a-Si0.61Y0.39O1.161N0.429 / r²SCAN+rVV10 (remark: a learned potential made the glass) / Cahill–Pohl κ_min at 300 K: 1.1 W m⁻¹ K⁻¹ / Cahill-Pohl minimum thermal conductivity at high temperature: 1.3 W m⁻¹ K⁻¹ / longitudinal wave velocity: 6.17 km s⁻¹ / transverse acoustic velocity: 3.39 km s⁻¹
amorphous 32.6Ga2O3–39.4SnO2–18.9In2O3–9.1WO3 (mol%) / r²SCAN+rVV10 (remark: a learned potential made the glass) / Cahill–Pohl κ_min at 300 K: 0.93 W m⁻¹ K⁻¹ / Cahill-Pohl minimum thermal conductivity at high temperature: 1.0 W m⁻¹ K⁻¹ / longitudinal wave velocity: 5.04 km s⁻¹ / transverse acoustic velocity: 2.59 km s⁻¹
amorphous Ge35Se65 / r²SCAN+rVV10 (remark: a learned potential made the glass; its conductivities tend to be high) / Cahill–Pohl κ_min at 300 K: 0.26 W m⁻¹ K⁻¹ / Cahill-Pohl minimum thermal conductivity at high temperature: 0.27 W m⁻¹ K⁻¹ / longitudinal wave velocity: 2.20 km s⁻¹ / transverse acoustic velocity: 1.22 km s⁻¹
a-C81H19 (density 2.206 g/cm³) / r²SCAN+rVV10 (remark: a learned potential made the glass) / Cahill–Pohl κ_min at 300 K: 1.9 W m⁻¹ K⁻¹ / Cahill-Pohl minimum thermal conductivity at high temperature: 3.5 W m⁻¹ K⁻¹ / longitudinal wave velocity: 11.4 km s⁻¹ / transverse acoustic velocity: 6.30 km s⁻¹
a-Si15As6Se79 / r²SCAN+rVV10 (remark: a learned potential made the glass; its conductivities tend to be high) / Cahill–Pohl κ_min at 300 K: 0.24 W m⁻¹ K⁻¹ / Cahill-Pohl minimum thermal conductivity at high temperature: 0.24 W m⁻¹ K⁻¹ / longitudinal wave velocity: 2.07 km s⁻¹ / transverse acoustic velocity: 1.11 km s⁻¹
amorphous 76HfO2–24TiO2 (mol%) / r²SCAN+rVV10 (remark: a learned potential made the glass) / Cahill–Pohl κ_min at 300 K: 0.96 W m⁻¹ K⁻¹ / Cahill-Pohl minimum thermal conductivity at high temperature: 1.1 W m⁻¹ K⁻¹ / longitudinal wave velocity: 4.93 km s⁻¹ / transverse acoustic velocity: 2.58 km s⁻¹
amorphous 63.7Y2O3–13.3Al2O3–23HfO2 (mol%) / r²SCAN+rVV10 (remark: a learned potential made the glass) / Cahill–Pohl κ_min at 300 K: 0.99 W m⁻¹ K⁻¹ / Cahill-Pohl minimum thermal conductivity at high temperature: 1.1 W m⁻¹ K⁻¹ / longitudinal wave velocity: 5.56 km s⁻¹ / transverse acoustic velocity: 2.94 km s⁻¹
amorphous Hf80Si20 oxynitride with 48% N / r²SCAN+rVV10 (remark: a learned potential made the glass) / Cahill–Pohl κ_min at 300 K: 0.94 W m⁻¹ K⁻¹ / Cahill-Pohl minimum thermal conductivity at high temperature: 1.0 W m⁻¹ K⁻¹ / longitudinal wave velocity: 4.96 km s⁻¹ / transverse acoustic velocity: 2.59 km s⁻¹
a-Si0.4Al0.31Hf0.29O1.208N0.425 / r²SCAN+rVV10 (remark: a learned potential made the glass) / Cahill–Pohl κ_min at 300 K: 1.1 W m⁻¹ K⁻¹ / Cahill-Pohl minimum thermal conductivity at high temperature: 1.3 W m⁻¹ K⁻¹ / longitudinal wave velocity: 5.73 km s⁻¹ / transverse acoustic velocity: 3.19 km s⁻¹
amorphous 47.4HfO2–37SiO2–15.6Al2O3 (mol%) / r²SCAN+rVV10 (remark: a learned potential made the glass) / Cahill–Pohl κ_min at 300 K: 0.97 W m⁻¹ K⁻¹ / Cahill-Pohl minimum thermal conductivity at high temperature: 1.1 W m⁻¹ K⁻¹ / longitudinal wave velocity: 5.18 km s⁻¹ / transverse acoustic velocity: 2.83 km s⁻¹
amorphous 50.4Al2O3–49.6SiO2 (mol%) / r²SCAN+rVV10 (remark: a learned potential made the glass) / Cahill–Pohl κ_min at 300 K: 1.3 W m⁻¹ K⁻¹ / Cahill-Pohl minimum thermal conductivity at high temperature: 1.6 W m⁻¹ K⁻¹ / longitudinal wave velocity: 7.08 km s⁻¹ / transverse acoustic velocity: 3.99 km s⁻¹
amorphous 21.2Nb2O5–42.4TiO2–36.4ZrO2 (mol%) / r²SCAN+rVV10 (remark: a learned potential made the glass) / Cahill–Pohl κ_min at 300 K: 1.0 W m⁻¹ K⁻¹ / Cahill-Pohl minimum thermal conductivity at high temperature: 1.2 W m⁻¹ K⁻¹ / longitudinal wave velocity: 5.47 km s⁻¹ / transverse acoustic velocity: 2.96 km s⁻¹
amorphous Al30Mg28Si27Zr15 oxynitride with 50% N / r²SCAN+rVV10 (remark: a learned potential made the glass) / Cahill–Pohl κ_min at 300 K: 1.3 W m⁻¹ K⁻¹ / Cahill-Pohl minimum thermal conductivity at high temperature: 1.7 W m⁻¹ K⁻¹ / longitudinal wave velocity: 7.62 km s⁻¹ / transverse acoustic velocity: 4.12 km s⁻¹
amorphous Al51Ta49 oxide / r²SCAN+rVV10 (remark: a learned potential made the glass) / Cahill–Pohl κ_min at 300 K: 0.94 W m⁻¹ K⁻¹ / Cahill-Pohl minimum thermal conductivity at high temperature: 1.0 W m⁻¹ K⁻¹ / longitudinal wave velocity: 4.89 km s⁻¹ / transverse acoustic velocity: 2.69 km s⁻¹
amorphous 90.7SiO2–9.3Li2O (mol%) / r²SCAN+rVV10 (remark: a learned potential made the glass) / Cahill–Pohl κ_min at 300 K: 1.1 W m⁻¹ K⁻¹ / Cahill-Pohl minimum thermal conductivity at high temperature: 1.2 W m⁻¹ K⁻¹ / longitudinal wave velocity: 5.82 km s⁻¹ / transverse acoustic velocity: 3.54 km s⁻¹
a-C64H26B10 (density 2.076 g/cm³) / r²SCAN+rVV10 (remark: a learned potential made the glass) / Cahill–Pohl κ_min at 300 K: 1.9 W m⁻¹ K⁻¹ / Cahill-Pohl minimum thermal conductivity at high temperature: 3.5 W m⁻¹ K⁻¹ / longitudinal wave velocity: 11.1 km s⁻¹ / transverse acoustic velocity: 6.34 km s⁻¹
amorphous La73Y18Al9 oxide / r²SCAN+rVV10 (remark: a learned potential made the glass) / Cahill–Pohl κ_min at 300 K: 0.74 W m⁻¹ K⁻¹ / Cahill-Pohl minimum thermal conductivity at high temperature: 0.80 W m⁻¹ K⁻¹ / longitudinal wave velocity: 4.62 km s⁻¹ / transverse acoustic velocity: 2.28 km s⁻¹
amorphous Ti60Pb40 oxide / r²SCAN+rVV10 (remark: a learned potential made the glass) / Cahill–Pohl κ_min at 300 K: 0.65 W m⁻¹ K⁻¹ / Cahill-Pohl minimum thermal conductivity at high temperature: 0.69 W m⁻¹ K⁻¹ / longitudinal wave velocity: 3.59 km s⁻¹ / transverse acoustic velocity: 1.90 km s⁻¹
a-C65B26N9 (density 2.382 g/cm³) / r²SCAN+rVV10 (remark: a learned potential made the glass) / Cahill–Pohl κ_min at 300 K: 1.8 W m⁻¹ K⁻¹ / Cahill-Pohl minimum thermal conductivity at high temperature: 3.6 W m⁻¹ K⁻¹ / longitudinal wave velocity: 12.5 km s⁻¹ / transverse acoustic velocity: 7.09 km s⁻¹
a-B48N44H8 (density 2.924 g/cm³) / r²SCAN+rVV10 (remark: a learned potential made the glass) / Cahill–Pohl κ_min at 300 K: 1.9 W m⁻¹ K⁻¹ / Cahill-Pohl minimum thermal conductivity at high temperature: 4.7 W m⁻¹ K⁻¹ / longitudinal wave velocity: 13.4 km s⁻¹ / transverse acoustic velocity: 8.06 km s⁻¹
amorphous Hf52Sc48 oxynitride with 50% N / r²SCAN+rVV10 (remark: a learned potential made the glass) / Cahill–Pohl κ_min at 300 K: 1.0 W m⁻¹ K⁻¹ / Cahill-Pohl minimum thermal conductivity at high temperature: 1.1 W m⁻¹ K⁻¹ / longitudinal wave velocity: 5.49 km s⁻¹ / transverse acoustic velocity: 2.84 km s⁻¹
amorphous Sb50Te50 / r²SCAN+rVV10 (remark: a learned potential made the glass; its conductivities tend to be high) / Cahill–Pohl κ_min at 300 K: 0.23 W m⁻¹ K⁻¹ / Cahill-Pohl minimum thermal conductivity at high temperature: 0.23 W m⁻¹ K⁻¹ / longitudinal wave velocity: 2.20 km s⁻¹ / transverse acoustic velocity: 1.15 km s⁻¹
amorphous 73.5TiO2–16.9Ta2O5–3.6Nb2O5–6BaO (mol%) / r²SCAN+rVV10 (remark: a learned potential made the glass) / Cahill–Pohl κ_min at 300 K: 0.96 W m⁻¹ K⁻¹ / Cahill-Pohl minimum thermal conductivity at high temperature: 1.1 W m⁻¹ K⁻¹ / longitudinal wave velocity: 5.02 km s⁻¹ / transverse acoustic velocity: 2.72 km s⁻¹
amorphous Si9Se91 / r²SCAN+rVV10 (remark: a learned potential made the glass; its conductivities tend to be high) / Cahill–Pohl κ_min at 300 K: 0.23 W m⁻¹ K⁻¹ / Cahill-Pohl minimum thermal conductivity at high temperature: 0.24 W m⁻¹ K⁻¹ / longitudinal wave velocity: 2.04 km s⁻¹ / transverse acoustic velocity: 1.08 km s⁻¹
amorphous 74.2HfO2–25.8Ta2O5 (mol%) / r²SCAN+rVV10 (remark: a learned potential made the glass) / Cahill–Pohl κ_min at 300 K: 0.85 W m⁻¹ K⁻¹ / Cahill-Pohl minimum thermal conductivity at high temperature: 0.93 W m⁻¹ K⁻¹ / longitudinal wave velocity: 4.44 km s⁻¹ / transverse acoustic velocity: 2.38 km s⁻¹
amorphous Al75La25 oxide / r²SCAN+rVV10 (remark: a learned potential made the glass) / Cahill–Pohl κ_min at 300 K: 1.1 W m⁻¹ K⁻¹ / Cahill-Pohl minimum thermal conductivity at high temperature: 1.3 W m⁻¹ K⁻¹ / longitudinal wave velocity: 6.04 km s⁻¹ / transverse acoustic velocity: 3.23 km s⁻¹
a-C59H20Si11O10 (density 2.711 g/cm³) / r²SCAN+rVV10 (remark: a learned potential made the glass; the glass is under strong stress) / Cahill–Pohl κ_min at 300 K: 1.9 W m⁻¹ K⁻¹ / Cahill-Pohl minimum thermal conductivity at high temperature: 3.5 W m⁻¹ K⁻¹ / longitudinal wave velocity: 11.2 km s⁻¹ / transverse acoustic velocity: 6.43 km s⁻¹
amorphous 46.8ZnO–36.3SnO2–11.1Al2O3–5.8Ga2O3 (mol%) / r²SCAN+rVV10 (remark: a learned potential made the glass) / Cahill–Pohl κ_min at 300 K: 1.1 W m⁻¹ K⁻¹ / Cahill-Pohl minimum thermal conductivity at high temperature: 1.2 W m⁻¹ K⁻¹ / longitudinal wave velocity: 5.67 km s⁻¹ / transverse acoustic velocity: 2.92 km s⁻¹
amorphous La69Hf26Zr5 oxide / r²SCAN+rVV10 (remark: a learned potential made the glass) / Cahill–Pohl κ_min at 300 K: 0.75 W m⁻¹ K⁻¹ / Cahill-Pohl minimum thermal conductivity at high temperature: 0.82 W m⁻¹ K⁻¹ / longitudinal wave velocity: 4.57 km s⁻¹ / transverse acoustic velocity: 2.31 km s⁻¹
amorphous 52.3ZrO2–31.4TiO2–12.2Ta2O5–4.1Lu2O3 (mol%) / r²SCAN+rVV10 (remark: a learned potential made the glass) / Cahill–Pohl κ_min at 300 K: 1.0 W m⁻¹ K⁻¹ / Cahill-Pohl minimum thermal conductivity at high temperature: 1.2 W m⁻¹ K⁻¹ / longitudinal wave velocity: 5.46 km s⁻¹ / transverse acoustic velocity: 2.89 km s⁻¹
amorphous As38In12Te50 / r²SCAN+rVV10 (remark: a learned potential made the glass; its conductivities tend to be high) / Cahill–Pohl κ_min at 300 K: 0.26 W m⁻¹ K⁻¹ / Cahill-Pohl minimum thermal conductivity at high temperature: 0.27 W m⁻¹ K⁻¹ / longitudinal wave velocity: 2.36 km s⁻¹ / transverse acoustic velocity: 1.27 km s⁻¹
amorphous 74.9ZnO–22.6SnO2–2.6In2O3 (mol%) / r²SCAN+rVV10 (remark: a learned potential made the glass) / Cahill–Pohl κ_min at 300 K: 0.94 W m⁻¹ K⁻¹ / Cahill-Pohl minimum thermal conductivity at high temperature: 1.1 W m⁻¹ K⁻¹ / longitudinal wave velocity: 5.14 km s⁻¹ / transverse acoustic velocity: 2.53 km s⁻¹